Calculated properties

a-GaZnO (Ga:Zn = 5:1), Ga atom (bonded to 4 O; 3.74 Å from the defect) at interstitial H (charge +1; as a hydroxyl; nearest metals Ga at 2.4 Å, Ga at 2.5 Å, Ga at 2.9 Å, Ga at 3.1 Å and Zn at 3.3 Å) / HSE06 on r2SCAN geometries (remark: such values missed their lab check; a learned potential made the glass; the sign means little, as η is near 1) / quadrupole coupling C_Q of ⁷¹Ga -7.7 MHz
amorphous In-Ga-Zn oxide (In:Ga:Zn = 3:2:1), Zn atom (bonded to 4 O; 3.18 Å from the defect) at an O vacancy holding one H (charge +1; as H on metal; the missing O was bonded to 1 In, 1 Ga and 1 Zn; nearest metals Ga at 1.7 Å, In at 2.0 Å, Zn at 3.2 Å, Ga at 3.2 Å and In at 3.7 Å) / HSE06 on r2SCAN geometries (remark: such values missed their lab check; a learned potential made the glass; includes a lasting rearrangement of the glass) / quadrupole coupling C_Q of ⁶⁷Zn 24.7 MHz
glassy Ga2O3, O atom (bonded to 3 Ga; 3.38 Å from the defect) at an O vacancy with one H 3.0 Å away (charge -1; as H on metal; the missing O was bonded to 3 Ga; the metals nearest to the vacant site are Ga at 1.5 Å, Ga at 1.8 Å, Ga at 2.3 Å, Ga at 3.2 Å and Ga at 3.5 Å) / r2SCAN (remark: not checked against measurements; a learned potential made the glass; metals trap two of the electrons; without the cell's charged background, about 0.2 eV higher per unit of positive charge; with the core hole its sign may differ) / initial-state O 1s binding-energy shift (relative to its element's mean in the defect-free film) 0.12 eV / initial-state O 1s binding-energy shift (relative to the same atom without the defect) -0.27 eV
structurally distorted (100)-oriented cubic TaN with a bare surface, C atom (bonded to 2 H, C and S) of intact adsorbed BuSH, areal coverage of 0.65 per square nanometer / r2SCAN+rVV10 (remark: the thin slab distorts; the surface is metastable, as it has a lower form) / bond length C-H 1.09 Å / bond length C-C 1.52 Å / bond length C-S 1.83 Å / height above the adsorbate-free surface's top heavy atom 2.6 Å
an O vacancy in amorphous In-Ge oxide (In:Ge = 5:1), mean over sites, Fermi level at the conduction band minimum, against ½O2 / HSE06 (remark: a learned potential made the glass; not checked against measurements; some of its traps are shallow in r2SCAN, and may ionise in a larger cell; at some sites another trap is over 1 eV lower) / formation energy (charge 0) 3.04 eV
wurtzite AlN [P63mc], interstitial N next to interstitial N, charge +1, spin 1/2, about C1 symmetry, nucleus: Al with 5 N at 1.78 to 2.28 Å, 2.28 Å from the atom with the most spin / HSE06 (remark: the isotropic part lacks core polarization) / isotropic ²⁷Al hyperfine coupling a 20.1 MHz / axial ²⁷Al hyperfine coupling b (A∥ = a + 2b) 1.95 MHz
Si, indium–chromium defect pair (In_Si–Cr_i), charge 0, spin 5/2, about C3v symmetry, nucleus: Si with 4 Si at 2.32 to 2.42 Å and 1 Cr at 2.50 Å, 2.5 Å from the atom with the most spin, mean of 3 alike / PBEsol on HSE06 geometries (remark: the isotropic part lacks core polarization) / isotropic ²⁹Si hyperfine coupling a 5.05 MHz / axial ²⁹Si hyperfine coupling b (A∥ = a + 2b) 1.04 MHz
a-GaZnO (Ga:Zn = 2:1), Ga atom (bonded to 4 O at 1.83 to 1.88 Å), pristine, quenched model 7 / r2SCAN with semicore states (remark: such values missed their lab check; a learned potential made the glass) / quadrupole coupling C_Q of ⁷¹Ga 13.0 MHz
thermal ALD of Ir on Ir(100) from IrF6, then H2O, doses: 10 Pa for 2 s then 100 Pa for 10 s, with 5 s purges / a mean-field microkinetic model on rev-vdW-DF2 (worse than guessing on published processes) (remark: this model missed its lab check; etching; that may be false, as this functional puts deposition too far uphill) / net Ir growth per cycle (300 °C) -0.33 atoms/nm² / net Ir growth per cycle (400 °C) -1.1 atoms/nm²
a-InGaO (In:Ga = 1:5), O atom (bonded to 1 In and 2 Ga; 3.93 Å from the defect) at interstitial H (charge +1; as a hydroxyl; nearest metals Ga at 2.2 Å, Ga at 2.5 Å, In at 2.6 Å, Ga at 2.8 Å and Ga at 3.0 Å) / HSE06 on r2SCAN geometries (remark: such values missed their lab check; a learned potential made the glass) / quadrupole coupling C_Q of ¹⁷O 5.61 MHz
β-PbF2 (111) facet, reaction PbBr2* → Pb vacancy + PbBr2(g) at a top Pb atom (originally bonded to 7 F), lateral cell area of 1.35 nm² / r2SCAN+rVV10 (remark: not checked against measurements; may include a rearrangement of the surface; the vacancy's form may be peculiar to r2SCAN+rVV10) / desorption energy of the etch product 2.95 eV
GaSb, oxygen on the antimony site, -1 charge state, O displaced from the lattice site on relaxation, without phonon–carrier scattering / PBEsol (partly with r2SCAN force constants) + T-matrix and Boltzmann transport (remark: the same calculation in r2SCAN missed its lab check on dopants that give free carriers; the defect's scattering is probably a little low; from a small supercell, whose images affect the defect strongly; the host's gap nearly or wholly closes in this functional; sensitive to a small gap between the defect's levels) / lattice thermal conductivity at 300 K (1e17 defects/cm³) 29.7 W/(m K) / lattice thermal conductivity at 300 K (1e18 defects/cm³) 28.1 W/(m K) / lattice thermal conductivity at 300 K (1e19 defects/cm³) 20.8 W/(m K) / lattice thermal conductivity at 300 K (1e20 defects/cm³) 9.65 W/(m K) / lattice thermal conductivity at 300 K (1e21 defects/cm³) 3.20 W/(m K)
NiCl–Cl bond-breaking step NiCl2* → NiCl* + Cl* on Ni-terminated δ-Ni2Si(100) (b < a < c) with 11.5 H nm⁻² preadsorbed, simulation cell of 1.05 nm² in the surface plane / harmonic transition-state theory on rev-vdW-DF2 (remark: this method missed its lab check on clean surfaces' barriers; the layer rearranges into a higher form than its reference, and a lower one may exist) / log10 of the backward rate constant in s⁻¹ (300 °C, per site at unit coverages) 4.6
α-cristobalite SiO2(101) slab with single (Q3) silanols at a coverage of 4.9 nm⁻², Fe atom (in FeHS; bonded to S, and to 2 O of the surface) of the adsorbed product of the step O-Fe(C5H5)* + H2S → O-Fe(SH)* + CpH (earlier: FeCp2 binds at O-H and loses Cp as CpH), areal coverage of 0.61 per square nanometer / r2SCAN ΔSCF on r2SCAN+rVV10 geometries (remark: its lab check passed, but had no case like this; its calibration, in a metal, may not carry over; the product may have lower forms; less sure, as electrons probably drifted into a level that the hole pulls down; about the mean of a spin-split line; functionals disagree widely; less sure for a transition metal in a compound) / core-level Fe 2p3/2 binding energy (from the vacuum level of the adsorbate-free surface, calibrated to one measured line) 715.71 eV
tetragonal ZrSiO4 [I4_1/amd, No. 141], nitrogen–vacancy defect pair (N_O–V_O), charge +2, spin 1/2, about Cs symmetry, nucleus: O with 1 Si at 1.63 Å and 2 Zr at 2.10 to 2.37 Å, 2.94 Å from the atom with the most spin, mean of 2 alike / r2SCAN on HSE06 geometries (remark: in a test radical the isotropic part was over 25% off the all-electron value) / isotropic ¹⁷O hyperfine coupling a -5.69 MHz / axial ¹⁷O hyperfine coupling b (A∥ = a + 2b) -2.84 MHz
homogeneous gas reaction in which WOCl4 and In(CH3)3 swap ligands to yield WO(CH3)Cl3 and In(CH3)2Cl / PW6B95-D3(BJ)//ωB97X-D3(BJ) (remark: not checked against measurements) / transition-state enthalpy at 298 K (relative to the separated reactants, singlet path, step 2 of 2) -32.0 kJ/mol
orthorhombic Si2N2O [Cmc2_1, No. 36], phosphorus–phosphorus defect pair (P_Si–P_Si), charge -1, spin 1/2, about C1 symmetry, nucleus: O with 2 Si at 1.62 Å, 3.16 Å from the atom with the most spin / HSE06 (remark: this charge is never the stable one) / net p spin on the atom (in its PAW sphere) 0.015 electrons
anatase TiO2:Ce (I41/amd) with Ce_Ti on 6.25% of Ti sites, 1.8×10²¹ cm⁻³, neutral dopants on a regular lattice, r2SCAN cell of the dopant-free crystal, SOC off / HSE06 on r2SCAN geometries (remark: not checked against measurements) / shift on doping of the lowest level into which the valence band edge splits -0.418 eV / spectral weight of the lowest level into which the valence band edge splits 9 % / shift on doping of the second-lowest level into which the valence band edge splits -0.077 eV / spectral weight of the second-lowest level into which the valence band edge splits 19 % / shift on doping of the third-lowest level into which the valence band edge splits 0.035 eV / spectral weight of the third-lowest level into which the valence band edge splits 62 %
gas-phase dissociative ionization e⁻ + LaCl2(SMe) → LaCl2 + SMe⁺ (rearranged) + 2 e⁻ / ωB97M-V//ωB97X-D3(BJ) (remark: not checked against measurements) / thermochemical threshold energy at 0 K 11.65 eV
short-circuited capacitor of tetragonal P42/nmc ZrO2(100) with Ta-terminated TaN(111) electrodes, 8 cation planes, clamped to the polar-phase lattice, pseudocubic indexing, fourfold axis in-plane along the polar phase's long axis, rock-salt TaN electrodes lattice-matched to the film, ideally abrupt, monodomain / r2SCAN+rVV10 (remark: not checked against measurements; an electrode reconstructed) / out-of-plane zero-field polarization of the structure in the film's middle (counted from cubic fluorite) 7.2 μC/cm² / electric displacement field in the film's middle 7.7 μC/cm² / out-of-plane strain in the film's middle (relative to the bulk at the same in-plane lattice) 0.1 %
adsorbate-free Mo(110), Zn atom (in CH3Zn; bonded to C, and to 3 Mo of the surface) of reacted ZnMe2 (split into CH3Zn (on Mo) and CH3 (on Mo)), areal coverage of 0.89 per square nanometer / r2SCAN on r2SCAN+rVV10 geometries (remark: other products may be lower) / Bader charge of Zn (ground state) 0.25 e / Bader charge of Zn (with the core hole, counting its charge) 0.40 e / adsorbate's gain of Bader electrons with the core hole (which overstates the charge transfer) 0.88
substitutional F at the O site in a-InGaZnO with In:Ga:Zn = 3:1:2, at an O site with original In–O bond lengths of 2.03, 2.05 and 2.08 Å / HSE06 (relaxed in HSE06) (remark: a learned potential made the glass; not checked against measurements; one site in one model) / Fermi level, counted upwards from the conduction band minimum, at which the ion takes two electrons and parts into a neutral O vacancy and a distant ion (charge +1) 0.29 eV
gaseous InMe2(iBu), name: isobutyldimethylindium / binary-encounter-Bethe (BEB) theory on G0W0 levels//ωB97X-D3(BJ) (remark: not checked against measurements) / total electron-impact ionization cross section at 10 eV 0.354 Å² / total electron-impact ionization cross section at 12 eV 1.10 Å² / total electron-impact ionization cross section at 15 eV 3.63 Å² / total electron-impact ionization cross section at 20 eV 8.95 Å² / total electron-impact ionization cross section at 30 eV 16.4 Å² / total electron-impact ionization cross section at 50 eV 22.4 Å²
hexagonal NbN [P-6m2, No. 187], potassium on the niobium site / optB86b-vdW on r2SCAN geometries (remark: not checked against measurements; a structure wasn't relaxed in its final electronic state) / solution energy (against bulk K and bulk Nb) 6.42 eV